Calculated properties

step Ir(CH2CHCH2)3* + O* → Ir(CH2CHCH2)2* + CH2CH(CH2)O* on Ir(211) with a preadsorbed O coverage of 7.7 nm⁻², 1.82 nm² cell
functional: harmonic transition-state theory on RPBE//rev-vdW-DF2
remark: the barrier may be too low, as DFT didn't follow the whole path; DFT didn't follow the whole path; may be too fast, as any rise to the separated fragments isn't counted
base-10 logarithm of the per-site forward rate constant in s⁻¹ at 200 °C and unit coverages: -32.0
base-10 logarithm of the per-site forward rate constant in s⁻¹ at 300 °C and unit coverages: -24.1
base-10 logarithm of the per-site forward rate constant in s⁻¹ at 400 °C and unit coverages: -18.5